Calculated properties

Task: estimate the r2SCAN result for BaNiPb₂ (Cmcm, #63).
Answer: atomic volume 28 Å³/atom